[DFT-HSE06] In2Al2N3P (space group Cm), under uniaxial strain of +1% in the [001] direction: calculated Eg = 0.52 eV
[DFT (LDA)] Ni2CuIn (space group P4/mmm), on the lattice of Pd2CuIn: calculated Eg = 0.00 eV
[DFT-r2SCAN] magnesium beryllium oxide Mg3BeO4 (space group Cm): calculated Eg = 4.56 eV
[DFT-HSE06] Hf3Ni2IrCu3Al3 (space group Imm2): calculated Eg = 0.00 eV
[DFT-r2SCAN] Cd4Hg3S6Se (space group R3m), at 1 GPa: calculated Eg = 0.18 eV
[GW (G0W0@r2SCAN)] HgZnTe2 (space group P-4m2), +3% biaxial strain in the (001) plane: calculated Eg = 0.78 eV
[rSCAN] intermetallic HfVW2 (space group F-43m): calculated Eg = 0.00 eV
[mBEEF] SrIr2B2N (space group I4/mmm), at 5 GPa: calculated Eg = 0.00 eV